Ir2S3 (iridium(III) sulfide) [Pbcn, #60]
functional: r²SCAN
electron density of states mass: 2.2 m_e
effective density of conduction states at 300 K: 8.2e+19 per cm³
distance to the next conduction band: 0.00 eV
hole mass: 1.0 m_e
hole density of states mass: 1.2 m_e
effective density of valence states at 300 K: 3.4e+19 per cm³

Ca2Au3In [Imm2]
functional: r²SCAN
interband ε2 (0.5 eV): 68
interband ε2 (0.75 eV): 62
interband ε2 (1 eV): 26
interband ε2 (1.25 eV): 16
interband ε2 (1.5 eV): 10
interband ε2 (2 eV): 8.2

Na2AgNiO4 [P2/m, #10]
functional: r²SCAN+U
effective density of valence states at 300 K: 7.5e+19 per cm³
distance to the next valence band of its spin: 0.40 eV
distance to the valence top of the other spin: 0.05 eV

Sr2Zn7Ga [P-4m2, #115]
functional: r²SCAN
volume: 20.0 Å³/atom